{"formula": "the gas-phase reaction Cu(nacnac)(OH2) → Cu(nacnac) + H2O", "case": "nacnac: N,N'-dimethyl-2,4-pentanediiminato", "xc": "a collision-limit estimate on CCSD(T)//PBE0-D3(BJ)", "remark": "not checked against measurements; at the collision or kT/h limit", "log10 of the upper limit to the high-pressure-limit rate constant (s⁻¹) at 200 °C": 13.0}
{"formula": "gas-phase reaction MnCp2 → MnCp + Cp", "xc": "a collision-limit estimate on CCSD(T)//PBE0-D3(BJ)", "remark": "not checked against measurements; a ground state's spin is unsure", "log10 of the upper limit to the high-pressure-limit rate constant (s⁻¹) at 200 °C": -14.6, "log10 of the upper limit to the high-pressure-limit rate constant (s⁻¹) at 300 °C": -8.8, "log10 of the upper limit to the high-pressure-limit rate constant (s⁻¹) at 400 °C": -4.8}
{"formula": "gas-phase reaction Ga(C5Me5) → Ga + C5Me5", "xc": "a collision-limit estimate on ωB97M(2)//PBE0-D3(BJ)", "remark": "not checked against measurements", "log10 of the upper limit to the high-pressure-limit rate constant (s⁻¹) at 200 °C": -19.4, "log10 of the upper limit to the high-pressure-limit rate constant (s⁻¹) at 300 °C": -12.9, "log10 of the upper limit to the high-pressure-limit rate constant (s⁻¹) at 400 °C": -8.3}
{"formula": "gas-phase reaction MoCl5(AsH3) → MoCl5 + AsH3", "xc": "a collision-limit estimate on ωB97M-V//PBE0-D3(BJ)", "remark": "not checked against measurements", "log10 of the upper limit to the high-pressure-limit rate constant (s⁻¹) at 200 °C": 11.9, "log10 of the upper limit to the high-pressure-limit rate constant (s⁻¹) at 300 °C": 12.7}
{"formula": "gas-phase reaction Hf(nBu)Cl3 → HfCl3 + nBu", "xc": "a collision-limit estimate on ωB97M(2)//PBE0-D3(BJ)", "remark": "not checked against measurements", "log10 of the upper limit to the high-pressure-limit rate constant (s⁻¹) at 200 °C": -14.9, "log10 of the upper limit to the high-pressure-limit rate constant (s⁻¹) at 300 °C": -8.9, "log10 of the upper limit to the high-pressure-limit rate constant (s⁻¹) at 400 °C": -4.7}
{"formula": "the gas-phase reaction B(NCO)3 → B(NCO)2 + NCO", "xc": "a collision-limit estimate on ωB97M-V//PBE0-D3(BJ)", "remark": "not checked against measurements", "log10 of the upper limit to the high-pressure-limit rate constant (s⁻¹) at 200 °C": -41.9, "log10 of the upper limit to the high-pressure-limit rate constant (s⁻¹) at 300 °C": -31.2, "log10 of the upper limit to the high-pressure-limit rate constant (s⁻¹) at 400 °C": -23.7}
{"formula": "gas-phase reaction B(iPr)Cl2 → BCl2 + iPr", "xc": "a collision-limit estimate on PBE0-D3(BJ)", "remark": "not checked against measurements", "log10 of the upper limit to the high-pressure-limit rate constant (s⁻¹) at 200 °C": -24.1, "log10 of the upper limit to the high-pressure-limit rate constant (s⁻¹) at 300 °C": -16.5, "log10 of the upper limit to the high-pressure-limit rate constant (s⁻¹) at 400 °C": -11.2}
{"formula": "gas-phase reaction Ge(NMe2)2 → Ge(NMe2) + NMe2", "xc": "a collision-limit estimate on ωB97M(2)//PBE0-D3(BJ)", "remark": "not checked against measurements", "log10 of the upper limit to the high-pressure-limit rate constant (s⁻¹) at 200 °C": -12.6, "log10 of the upper limit to the high-pressure-limit rate constant (s⁻¹) at 300 °C": -7.0, "log10 of the upper limit to the high-pressure-limit rate constant (s⁻¹) at 400 °C": -3.1}
{"formula": "the gas-phase reaction InCl3(NCMe) → InCl3 + MeCN", "case": "NCMe: acetonitrile", "xc": "a collision-limit estimate on PBE0-D3(BJ)", "remark": "not checked against measurements", "log10 of the upper limit to the high-pressure-limit rate constant (s⁻¹) at 200 °C": 7.4, "log10 of the upper limit to the high-pressure-limit rate constant (s⁻¹) at 300 °C": 9.0, "log10 of the upper limit to the high-pressure-limit rate constant (s⁻¹) at 400 °C": 10.2}
{"formula": "gas-phase reaction PEtCl2 → PCl2 + Et", "xc": "a collision-limit estimate on CCSD(T)//PBE0-D3(BJ)", "remark": "not checked against measurements", "log10 of the upper limit to the high-pressure-limit rate constant (s⁻¹) at 200 °C": -11.6, "log10 of the upper limit to the high-pressure-limit rate constant (s⁻¹) at 300 °C": -6.1, "log10 of the upper limit to the high-pressure-limit rate constant (s⁻¹) at 400 °C": -2.3}
{"formula": "gas-phase reaction NbCl4(SMe) → NbCl4 + SMe", "xc": "a collision-limit estimate on CCSD(T)//PBE0-D3(BJ)", "remark": "not checked against measurements", "log10 of the upper limit to the high-pressure-limit rate constant (s⁻¹) at 200 °C": -3.7, "log10 of the upper limit to the high-pressure-limit rate constant (s⁻¹) at 300 °C": 0.2, "log10 of the upper limit to the high-pressure-limit rate constant (s⁻¹) at 400 °C": 2.9}
{"formula": "gas-phase reaction BMe3(NMe3) → BMe3 + NMe3", "xc": "a collision-limit estimate on ωB97M-V//PBE0-D3(BJ)", "remark": "not checked against measurements", "log10 of the upper limit to the high-pressure-limit rate constant (s⁻¹) at 200 °C": 12.6}
{"formula": "gas-phase reaction Ru(EtCp)Me(CO)2 → Ru(EtCp)(CO)2 + Me", "xc": "a collision-limit estimate on ωB97M-V//PBE0-D3(BJ)", "remark": "not checked against measurements", "log10 of the upper limit to the high-pressure-limit rate constant (s⁻¹) at 200 °C": -6.9, "log10 of the upper limit to the high-pressure-limit rate constant (s⁻¹) at 300 °C": -2.5, "log10 of the upper limit to the high-pressure-limit rate constant (s⁻¹) at 400 °C": 0.7}
{"formula": "gas-phase reaction Si(NMe2)3(SMe) → Si(NMe2)3 + SMe", "xc": "a collision-limit estimate on CCSD(T)//PBE0-D3(BJ)", "remark": "not checked against measurements", "log10 of the upper limit to the high-pressure-limit rate constant (s⁻¹) at 200 °C": -22.0, "log10 of the upper limit to the high-pressure-limit rate constant (s⁻¹) at 300 °C": -14.8, "log10 of the upper limit to the high-pressure-limit rate constant (s⁻¹) at 400 °C": -9.7}
{"formula": "gas-phase reaction [ZnMe(OiPr)]2 → 2 ZnMe(OiPr)", "xc": "a collision-limit estimate on ωB97M-V//PBE0-D3(BJ)", "remark": "not checked against measurements", "log10 of the upper limit to the high-pressure-limit rate constant (s⁻¹) at 200 °C": 2.0, "log10 of the upper limit to the high-pressure-limit rate constant (s⁻¹) at 300 °C": 5.1, "log10 of the upper limit to the high-pressure-limit rate constant (s⁻¹) at 400 °C": 7.2}
{"formula": "gas-phase reaction VCl3(NEt2) → VCl3 + NEt2", "xc": "a collision-limit estimate on CCSD(T)//PBE0-D3(BJ)", "remark": "not checked against measurements; the program warned about an electronic state", "log10 of the upper limit to the high-pressure-limit rate constant (s⁻¹) at 200 °C": -15.0, "log10 of the upper limit to the high-pressure-limit rate constant (s⁻¹) at 300 °C": -9.0, "log10 of the upper limit to the high-pressure-limit rate constant (s⁻¹) at 400 °C": -4.8}
{"formula": "gas-phase reaction SiMe3(SiH3) → SiMe3 + SiH3", "xc": "a collision-limit estimate on PBE0-D3(BJ)", "remark": "not checked against measurements", "log10 of the upper limit to the high-pressure-limit rate constant (s⁻¹) at 200 °C": -16.5, "log10 of the upper limit to the high-pressure-limit rate constant (s⁻¹) at 300 °C": -10.5, "log10 of the upper limit to the high-pressure-limit rate constant (s⁻¹) at 400 °C": -6.2}
{"formula": "gas-phase reaction TaF(OH)4 → Ta(OH)4 + F", "xc": "a collision-limit estimate on r2SCAN-D4//PBE0-D3(BJ)", "remark": "not checked against measurements", "log10 of the upper limit to the high-pressure-limit rate constant (s⁻¹) at 200 °C": -48.4, "log10 of the upper limit to the high-pressure-limit rate constant (s⁻¹) at 300 °C": -36.8, "log10 of the upper limit to the high-pressure-limit rate constant (s⁻¹) at 400 °C": -28.6}
{"formula": "gas-phase reaction RuBr2 → RuBr + Br", "xc": "a collision-limit estimate on PBE0-D3(BJ)", "remark": "not checked against measurements; spin-orbit coupling is treated only roughly", "log10 of the upper limit to the high-pressure-limit rate constant (s⁻¹) at 200 °C": -21.3, "log10 of the upper limit to the high-pressure-limit rate constant (s⁻¹) at 300 °C": -14.7, "log10 of the upper limit to the high-pressure-limit rate constant (s⁻¹) at 400 °C": -10.0}
{"formula": "the gas-phase reaction [ZnH(NMe2)]2 → 2 ZnH(NMe2)", "xc": "a collision-limit estimate on r2SCAN-D4//PBE0-D3(BJ)", "remark": "not checked against measurements", "log10 of the upper limit to the high-pressure-limit rate constant (s⁻¹) at 200 °C": 3.8, "log10 of the upper limit to the high-pressure-limit rate constant (s⁻¹) at 300 °C": 6.4, "log10 of the upper limit to the high-pressure-limit rate constant (s⁻¹) at 400 °C": 8.1}
{"formula": "gas-phase reaction SiF3(OPh) → SiF3 + OPh", "xc": "a collision-limit estimate on ωB97M-V//PBE0-D3(BJ)", "remark": "not checked against measurements", "log10 of the upper limit to the high-pressure-limit rate constant (s⁻¹) at 200 °C": -30.3, "log10 of the upper limit to the high-pressure-limit rate constant (s⁻¹) at 300 °C": -21.6, "log10 of the upper limit to the high-pressure-limit rate constant (s⁻¹) at 400 °C": -15.5}
{"formula": "the gas-phase reaction HfMe3 → HfMe2 + Me", "xc": "a collision-limit estimate on CCSD(T)//PBE0-D3(BJ)", "remark": "not checked against measurements", "log10 of the upper limit to the high-pressure-limit rate constant (s⁻¹) at 200 °C": -14.6, "log10 of the upper limit to the high-pressure-limit rate constant (s⁻¹) at 300 °C": -9.0, "log10 of the upper limit to the high-pressure-limit rate constant (s⁻¹) at 400 °C": -5.2}
{"formula": "gas-phase reaction MgCp2(OH2) → MgCp2 + H2O", "xc": "a collision-limit estimate on PBE0-D3(BJ)", "remark": "not checked against measurements; at the collision or kT/h limit", "log10 of the upper limit to the high-pressure-limit rate constant (s⁻¹) at 200 °C": 13.0}
{"formula": "the gas-phase reaction Ti(NMe2)2(OiPr)2 → Ti(NMe2)(OiPr)2 + NMe2", "xc": "a collision-limit estimate on CCSD(T)//PBE0-D3(BJ)", "remark": "not checked against measurements", "log10 of the upper limit to the high-pressure-limit rate constant (s⁻¹) at 200 °C": -15.0, "log10 of the upper limit to the high-pressure-limit rate constant (s⁻¹) at 300 °C": -8.8, "log10 of the upper limit to the high-pressure-limit rate constant (s⁻¹) at 400 °C": -4.5}